DFT results

compound, space group, system, theory, result
AlSbO4, I41md, for T = 300 K, r²SCAN, phonon thermal conductivity along the a axis 28 W/(m·K); phonon thermal conductivity along b 28 W/(m·K); κph ∥ c 31 W/(m·K)
Fe2VAl, Fm-3m, at 600 K, r²SCAN, κ_lat 42 W/(m·K); lattice thermal conductivity without isotope scattering 44 W/(m·K); lattice thermal conductivity at a crystallite size of 100 nm 29 W/(m·K); lattice component of thermal diffusivity 12 mm²/s; CV/V 3.51 MJ/(m³ K); heat-capacity-weighted anharmonic linewidth-to-frequency ratio in percent 0.38
Hg2WO4, C2/c, for T = 300 K, r2SCAN+rVV10, κ_lat 2.3 W/(m·K); lattice thermal conductivity without isotope scattering 2.3 W/(m·K); lattice thermal conductivity at a crystallite size of 100 nm 1.7 W/(m·K); lattice component of thermal diffusivity 1.1 mm²/s; CV/V 2.09 MJ/(m³ K); heat-capacity-weighted anharmonic linewidth-to-frequency ratio in percent 2.7
La2OS2, Cmc21, for T = 600 K, r²SCAN, phonon thermal conductivity along the a axis 1.7 W/(m·K); phonon thermal conductivity along b 0.81 W/(m·K); κph ∥ c 1.1 W/(m·K)